DFT results

RhPdGa2 in P4/mmm, no. 123
functional: DFT (r2SCAN)
main component Vzz of the EFG tensor at Ga: -2.36 ×10²¹ V/m²
electric field gradient asymmetry η at the gallium nucleus: 0.00
Ga NQCC (absolute value): 9.78 MHz
highest nuclear quadrupole resonance frequency of gallium: 4.89 MHz

Rb4PoS in R-3m, no. 166
functional: hybrid DFT (HSE06)
calculated bandgap energy: 2.2 eV

Sr2Cu4GaSi3 in P-4m2
functional: DFT (r2SCAN)
optical dielectric constant (real part, 633 nm): -8.2
Im(ε) at 633 nm: 10

AcZnAsO in P4/nmm
functional: DFT (r2SCAN)
O NQCC (absolute value): 0.429 MHz
highest nuclear quadrupole resonance frequency of oxygen: 0.129 MHz

CaYAg4 in Cmmm, no. 65
functional: DFT (r2SCAN)
average Bader volume of Ca: 13.3 Å3
average Bader volume of Y: 16.3 Å3
average Bader volume of Ag: 24.7 Å3

AcBi2O4At in P4/mmm, no. 123
functional: DFT (r2SCAN)
main component Vzz of the EFG tensor at O: 8.64 ×10²¹ V/m²
electric field gradient asymmetry η at the oxygen nucleus: 0.77
O NQCC (absolute value): 5.35 MHz
highest nuclear quadrupole resonance frequency of oxygen: 1.47 MHz
main component Vzz of the EFG tensor at At: 13.6 ×10²¹ V/m²
electric field gradient asymmetry η at the astatine nucleus: 0.00

SrLa2YRu in P4/mmm, no. 123
functional: DFT (r2SCAN)
Im ε_inter at ħω = 3 eV: 13
Im ε_inter at ħω = 5 eV: 3.6

Ca4SnS5 in I4, no. 79
functional: DFT (r2SCAN)
average Bader volume of Ca: 13.4 Å3
average Bader volume of Sn: 22.2 Å3
average Bader volume of S: 32.0 Å3

PuRu2SiC in Cmcm
functional: DFT (r2SCAN)
absolute local spin moment on Pu including SOC: 4.24 Bohr magnetons

Tl2TeAt4 in I4/mmm
functional: r2SCAN + SOC
valence-band spin splitting Δv: 0.00 meV
α (VB spin splitting): 0.00 eV Å
conduction-electron spin splitting: 0.00 meV
SOC-induced spin-splitting parameter α (conduction band): 0.00 eV Å

VCrMnSi in F-43m
functional: DFT (r2SCAN)
magnetic polarization J: 0.50 T
spin polarisation at the Fermi level: -100 %

HfTi2AuC in P4/mmm, no. 123
functional: DFT (r2SCAN)
plasma energy: 2.74 eV
rms band velocity at the Fermi level: 3.59 ×10⁵ m/s
ρλ: 24.8 ×10⁻¹⁶ Ω m²
smallest intraband plasma frequency: 2.51 eV
max. plasma freq.: 2.85 eV
ρλ along the most favorable axis: 22.3 ×10⁻¹⁶ Ω m²

Li3Np2PuSe6 in C2/m, no. 12
functional: DFT (r2SCAN)
VB effective density of states at 300 K: 6.5e+19 per cm³
separation of the two highest valence bands in the VBM spin channel: 0.06 eV
absolute energy difference between the majority- and minority-spin VBMs: 1.52 eV

CsK3ZnSb2 in P6_3/mmc, no. 194
functional: r2SCAN+rVV10
Pugh's ductility index (B/G): 2.47
longitudinal sound velocity: 2.64 km/s
sound velocity vT (shear mode): 1.35 km/s
average sound velocity: 1.52 km/s
ΘD: 132 K
minimum phonon thermal conductivity: 0.25 W/mK

WSe2 in P-6m2, no. 187
functional: r2SCAN+rVV10
formation energy: -0.6 eV per atom
experiment: WSe2 (P63/mmc): formation enthalpy -190.2 kJ/mol, or -0.6571 eV/atom (298.15 K, third-law evaluation of vapour pressures at 1173-1423 K, uncertainty 10 kJ/mol, Knudsen effusion)

TiRh2Cd in P4/mmm, no. 123
functional: DFT (r2SCAN)
formation energy: -0.7 eV per atom